First-principles data

| crystal | space group | case | theory | remark | result |
|---|---|---|---|---|---|
| amorphous phase of Sc₂O₃ | - | one N2 molecule, at one cell's bottleneck, in a ring of 4 Sc and 4 O atoms, centred 0.56 Å from the nearest atom of the undisturbed glass, closest contact N to Sc 2.19 Å | rev-vdW-DF2 on r2SCAN+rVV10 geometries | not checked against measurements; a learned potential made the glass; bonds of the glass change; for the intact gas, which may also react with the glass; a lower path may be missing | barrier to permeation (highest point of the easiest path through the glass, relative to the free gas) 4.11 eV; barrier to diffusion (highest point of the easiest path through the glass, relative to the lowest site) 2.17 eV |
| HfZrO4 | Pc | N on O's site next to Y on Zr's site, polar orthorhombic phase, Hf and Zr in alternate (001) planes, charge +1, spin 1/2, on the O site with 2 Hf and 1 Zr at a mean 2.11 Å, about C1 symmetry, nucleus: Zr with 7 O at 1.99 to 2.26 Å, 2.99 Å from the atom with the most spin | DD-PBE0 on HSE06 geometries | the isotropic part is numerically unsure by about 3 MHz; the isotropic part lacks core polarization | isotropic ⁹¹Zr hyperfine coupling a -5.96 MHz |
| EtCp release from Al(N(CH₃)₂)2(EtCp)* to Al(N(CH₃)₂)2* on CoAl(110) terminated by both Al and Co, with the EtCp remaining adsorbed as EtCp* | - | - | rev-vdW-DF2 | this method missed its lab check; an adsorbate's ring lies on the surface, and has nearly left its metal | activation barrier from the adsorbed reactant 0.45 eV |
| protonolysis reaction Si(CH₃)₂(OCH₃)₂(g) + CH₃OH(g) → Si(CH₃)(OCH₃)₃(g) + CH₄(g) | - | - | ωB97X-D3(BJ) | - | Si-O distance (new bond in the first product) 1.65 Å; Si-O Mayer bond order (new bond in the first product) 1.15; Hirshfeld charge on the Si in the first product 0.51 e; H-C distance (new bond in the second product) 1.10 Å; H-C Mayer bond order (new bond in the second product) 1.00 |
| layered hexagonal AlN held planar, containing substitutional oxygen on 6.25% of anion sites compensated by vacancies on 2.08% of cation sites | - | clamped to the wurtzite phase's (0001) plane at -3% biaxial strain, Al47N45O3 cell | PBEsol | not checked against measurements | lattice constant a 3.021 Å; lattice constant c 4.574 Å |
| oxygen vacancy in amorphous mixed In–Zn oxide, metal ratio In:Zn = 1:1 | - | 162-atom sample no. 7 | HISS + transition-state theory with r2SCAN prefactors | a learned potential made the glass; not checked against measurements; corrected for the glass's own relaxation | log10 of the defect's diffusivity in cm²/s (charge +2, at 100 °C) -22.8; log10 of the defect's diffusivity in cm²/s (charge +2, at 200 °C) -18.3 |
| monoclinic HfO2 | P21/c | Sc on Hf's site next to interstitial Li, in its lowest form at each charge | HSE06 | not checked against measurements | relaxation volume (charge 0) 1.9 Å³; slope of the formation energy with tensile biaxial strain in the (001) plane (charge 0) -37 meV/%; slope of the formation energy with tensile strain under uniaxial stress along [100] (charge 0) -36 meV/% |
| a-InGaO (In:Ga = 1:1) | - | In atom (bonded to 7 O; to 6 O without the defect; 3.15 Å from the defect) at an O vacancy with one H 3.0 Å away (charge +1; as H on metal; the missing O was bonded to 2 In and 2 Ga; the metals nearest to the vacant site are In at 2.2 Å, Ga at 2.4 Å, Ga at 2.4 Å, In at 2.8 Å and Ga at 3.4 Å) | HSE06 on r2SCAN geometries | such values missed their lab check, which had only other elements; a learned potential made the glass | quadrupole coupling C_Q of ¹¹⁵In -241 MHz |
| clean GaAs(110) surface | - | F atom (bonded to As of the surface) of reacted ClF3 (split into Cl (on As), F (on As) and 2 × F (on Ga)), coverage 0.74 per nm² | PBEsol ΔSCF on r2SCAN+rVV10 geometries | not checked against measurements; other products may be lower | core-level F 1s binding-energy shift (relative to F bonded to Cl in gaseous ClF3, a mean over 3 such atoms) -3.95 eV |
| a single Au adatom on Rh(110) | - | - | transition-state theory on r2SCAN+rVV10 with PBEsol's prefactor | this method missed its lab check on barriers; the slab's magnetism may be an artefact | rate per path of hopping in the second easiest direction (25 °C) 7.2e-07 s⁻¹; rate per path of hopping in the second easiest direction (100 °C) 0.0038 s⁻¹; rate per path of hopping in the second easiest direction (250 °C) 66 s⁻¹; rate per path of hopping in the second easiest direction (400 °C) 15000 s⁻¹ |
| transition state of the gas-phase protolysis Ru(CH3)Cp(CO)2 + HBr → RuCpBr(CO)2 + CH4 | - | singlet path, step 2 of 2 | ωB97X-D3(BJ) | - | Ru-C distance (bond that the reaction breaks) 2.73 Å; Ru-C Mayer bond order (bond that the reaction breaks) 0.23; H-Br distance (bond that the reaction breaks) 2.61 Å; H-Br Mayer bond order (bond that the reaction breaks) 0.05; Ru-Br distance (bond that the reaction forms) 3.31 Å; Ru-Br Mayer bond order (bond that the reaction forms) 0.21 |
| NaCl-type CaO with 8 Zn substituted for Ca per 16 formula units | - | one quasi-random cell, stress-free, space group P1, pseudocubic axes a ≤ b ≤ c, single domain at 0 K and fixed strain | LDA | the same calculation in r2SCAN+rVV10 missed its lab check | mean static permittivity 21.2; static permittivity along a 20.9; static permittivity along b 21.5; static permittivity along c 21.4 |
| wurtzite GaN with Be on 25% of the cation sites and Ge on 25% of the cation sites | - | stress-free, one quasi-random Ga24Be12Ge12N48 cell | PBEsol | not checked against measurements | longitudinal sound speed along c at open circuit 8.41 km/s |
| bare MgO(100) | - | ordered monolayer of the sulfonic acid C4H10O3S (R-SO3H → RSO3* + H*, R = butyl, H* on a surface anion), 4.55 molecules per nm², 2 per cell | BEEF-vdW on rev-vdW-DF2 geometries | not checked against measurements | reaction energy per molecule (from the uncoated surface and the gas, negative if favourable) -1.82 eV |
| Ru(0001) with no preadsorbed species | - | band of the rock of CH3 bonded to C (4 modes per cell) at the reacting site after the step ZnEt* → Zn* + Et* (earlier: ZnEt2 dissociates at its bond to Et), 1.0 nm² cell | rev-vdW-DF2 | such values missed their lab check in r2SCAN+rVV10; the product may have lower forms | harmonic wavenumber (intensity-weighted mean) 974 cm-1 |
| interstitial In in amorphous WO₃ | - | charge +3, Fermi level at mid-gap, mean over cells' lowest sites | PBEsol on r2SCAN geometries | not checked against measurements; a learned potential made the glass; the glass settled further in some cells | solution energy (against bulk In) -4.23 eV; solution energy (against a free In atom) -6.96 eV |
| Hf₀.₅Zr₀.₅O₂/SiO₂ gate stack on Si(001) | - | interstitial H (charge -1; 4.4 Å into the amorphous Hf0.5Zr0.5O2 from the SiO2/Hf0.5Zr0.5O2 interface nearest the channel's lower face; nearest its centre are H at 0.0 Å, Hf at 2.0 Å and Hf at 2.1 Å) in a stack | PBEsol on HSE06 geometries | atoms' shifts narrowly missed their lab check; one small model of the interface; includes a wider rearrangement of the stack | initial-state Hf 4f binding-energy shift caused by the defect (one atom 2.0 Å from the defect's centre) -0.35 eV; initial-state Hf 4f binding-energy shift caused by the defect (one atom 2.1 Å from the defect's centre) -0.04 eV; initial-state O 1s binding-energy shift caused by the defect (one atom 2.2 Å from the defect's centre) -0.35 eV; initial-state O 1s binding-energy shift caused by the defect (one atom 2.3 Å from the defect's centre) -0.15 eV; initial-state Zr 3d binding-energy shift caused by the defect (one atom 2.3 Å from the defect's centre) -0.22 eV; initial-state O 1s binding-energy shift caused by the defect (one atom 2.5 Å from the defect's centre) -0.43 eV |
| W (tungsten) | Im-3m | Ti randomly substituted for W, 12.0 per 100 lattice sites | r2SCAN on PBEsol geometries | - | rough share of the projected density of states at the Fermi level (on W) 83 %; rough share of the projected density of states at the Fermi level (on Ti) 17 % |
| SrTiO₃-based perovskite alloy with 2 Na on the Sr sublattice and 2 Nb on the Ti sublattice per 8 formula units | - | one quasi-random cell, stress-free, space group Cm, pseudocubic axes a ≤ b ≤ c | LDA | not checked against measurements; functionals give different space groups; the cell is polar, so this may be a frozen ferroelectric's response; omits the quantum motion that keeps real SrTiO3 non-polar; includes local shifts around the defects | ionic polarization from formal charges 12.7 μC/cm² |
| Sc in place of one N atom in the top plane of the TiN(100) surface | - | Sc relaxes off the site | r2SCAN+rVV10 on rescaled rev-vdW-DF2 geometries | the same calculation in rev-vdW-DF2 missed its lab check on pure metals; magnetic, but relaxed without spin; metastable, as the impurity lies lower away from the site | substitution energy (Sc taken from solid Sc, N returned to gaseous NH3 minus 3/2 H2) 4.44 eV; segregation energy (from the like site 4.3 Å deep, negative if this site is favored) -6.16 eV |
| Pd₂Si (palladium silicide) | P-62m | germanium diffusing by the vacancy mechanism, on Pd's site, paired with a vacancy of Pd | PBEsol on r2SCAN geometries | the same calculation in r2SCAN missed its lab check | activation energy of diffusion at a fixed vacancy concentration 0.89 eV |
| a-InZnO (In:Zn = 1:5) | - | Zn atom (bonded to 4 O; 3.01 Å from the defect) at interstitial H (charge +1; as a hydroxyl; nearest metals Zn at 2.3 Å, Zn at 2.4 Å, Zn at 2.6 Å, Zn at 2.7 Å and Zn at 2.8 Å) | HSE06 on r2SCAN geometries | such values missed their lab check; a learned potential made the glass; includes a lasting rearrangement of the glass | quadrupole coupling C_Q of ⁶⁷Zn 35.7 MHz |
| 4H-SiC | P63mc | B on Si's site next to Mg on Si's site, 4H polytype, charge +1, spin 1, on the quasi-cubic site of Si and the quasi-cubic site of Si, about C1 symmetry | DD-PBE0 on HSE06 geometries | - | net spin on all the B atoms 0.00 electrons; net spin on all the C atoms 1.82 electrons; net spin on all the Mg atoms 0.09 electrons; net spin on all the Si atoms 0.09 electrons |
| Si dangling bond back-bonded to three Si atoms, plus added O, near the nitrided SiO₂/Si(001) interface | - | 1.4 Å into the Si from interface 1 | HISS | one site in one model; the site was built around H, so may be tight; a lower structure may be missing; the passivant also bonds to other atoms; not checked against measurements | binding energy (positive if bound) relative to a free O atom (charge -1 before and after) 6.15 eV; binding energy (positive if bound) relative to a free O atom (Fermi level at the CBM of Si) 6.15 eV |